Calculated properties

optB88-vdW//rev-vdW-DF2 gives cyclo[CH(SiH₂)CHCHCHCH]* decomposition to adsorbed cyclopentadienyl and SiH₂* over Ni-terminated δ-Ni₂Si(100) (indexed with b < a < c) (remark: not checked against measurements) an energy of reaction with all species adsorbed separately of 0.23 eV.

r2SCAN+rVV10//rev-vdW-DF2 gives the reaction C2H2* → CHC* + H* on Co(0001) (remark: not checked against measurements) an energy of reaction with all species adsorbed separately of 0.32 eV.

RPBE//r2SCAN+rVV10 gives the etch step *Al + *OH + HF(g) → *Al-F + H2O(g) (HF turning OH into H2O) on AlN(0001) with every outermost Al singly capped (OH:H₂O = 3:1) (A = 1.00 nm² per surface cell) (remark: not checked against measurements; the polar slab has an unscreened field; the surface is metastable, as it has a lower form) an E_rxn, isolated reactants to isolated products of -0.63 eV, an energy of the adsorbed product state with respect to the separated reactants of -0.01 eV and an energy of the desorbed gaseous product relative to its adsorbed state of -0.62 eV.

ωB97M-V//r2SCAN+rVV10 predicts that the reaction [C2H3O2]* + HfCpCl3 → Cl* + [C2H3O2]Hf(C5H5)Cl2 (HfCpCl3 = trichloro(cyclopentadienyl)hafnium) at a full inhibitor layer of acetic acid (bound by AcOH + NH2* → C2H3O2* + NH3; 4.3 per nm²) on amorphous Si₃N₄ with surface densities of 4.3 NH₂ and 4.3 NH per nm² (slab cell with a surface area of 1.16 nm²) (remark: not checked against measurements; its edge-sharing tetrahedra may be unusually reactive; one patch of a glass that a learned potential made; the slab has a lower form) has a ΔE, separated reactants → separated products of 0.26 eV.

r2SCAN+rVV10//rev-vdW-DF2 predicts that the bond scission of adsorbed CH₂C(O)CHC(C)O that gives CHC(O)CHC(C)O* and H* on rhodium (211) (remark: not checked against measurements; the slab's lower magnetic state isn't used) has an energy of reaction with all species adsorbed separately of 0.09 eV.

rev-vdW-DF2//r2SCAN+rVV10 predicts that the reaction OH* + nPrCOOH → C4H7O2* + H2O (nPrCOOH = butanoic acid) on non-crystalline HfO₂ with 6.7 surface OH groups per square nanometer (slab cell with a surface area of 1.19 nm²) (remark: not checked against measurements; one patch of a glass that a learned potential made; other bonds change too) has a ΔE_r for forming the adsorbed products from the non-interacting reactants of -1.41 eV, a ΔE, separated reactants → separated products of -0.36 eV and an energy cost of desorbing the volatile by-product of 1.04 eV.

RPBE//rev-vdW-DF2 gives cyclo[CCCHCHCH](ads) → CCHCHCHC(ads) on Mo(110) (remark: not checked against measurements) an energy of reaction with all species adsorbed separately of -0.44 eV.

rev-vdW-DF2 predicts that the splitting of CH₂NH* into CH₂* and NH* on the Al₃Ti(110) surface with aluminum as the outermost layer (remark: not checked against measurements) has an energy of reaction with all species adsorbed separately of -1.08 eV.

RPBE//rev-vdW-DF2 predicts that surface decomposition of CH₃OH* to CH₃O* + H* on the Si termination of CoSi₂(111) (remark: not checked against measurements) has an energy of reaction with all species adsorbed separately of -0.58 eV.

r2SCAN+rVV10//rev-vdW-DF2 predicts that the reaction Ru(C6H6)(chd)* → Ru(cyclo[CH2CHCHCHCHCH])(C6H6)* + H* on Ru/Si-terminated CsCl-type RuSi(110) (chd: 1,3-cyclohexadiene) (remark: this method puts whole depositions too far uphill) has an energy of reaction with all species adsorbed separately of -0.67 eV.

rev-vdW-DF2 gives scission of TiH* into Ti* and H* on a TiN(100) surface exposing both N and Ti (remark: this method puts whole depositions too far uphill) an energy of reaction with all species adsorbed separately of 0.85 eV.

HSE06-D3(BJ)//r2SCAN+rVV10 gives the reaction Si-H* + Si(nPr)(OMe)3 → Si-OMe* + SiH(nPr)(OMe)2 (Si(nPr)(OMe)3 = trimethoxy(propyl)silane) on H-passivated Si(100)-2×1 with each dimer atom bonded to one H (slab cell with a surface area of 1.18 nm²) (remark: not checked against measurements) a ΔE_r for forming the adsorbed products from the non-interacting reactants of -0.20 eV, a ΔE, separated reactants → separated products of 0.31 eV and an energy cost of desorbing the volatile by-product of 0.51 eV.